Computed values

CdAg₃ [Pnnm], -1% isotropic strain within the (100) plane by PET-OMat-S (machine-learned potential) -> volume 18.5 Å³ per atom
Hf₅Ge₃ [P6₃/mcm] by PBE -> volume 19.3 Å³ per atom
Ta4NbN5 [Amm2], -3% biaxial strain in the (001) plane by CHGNet 0.3.0 (machine-learned potential) -> volume 10.8 Å³ per atom
Zn₂FeLa [P4/mmm] by PET-OMat-S (machine-learned potential) (remark: not the ground state) -> volume 18.9 Å³ per atom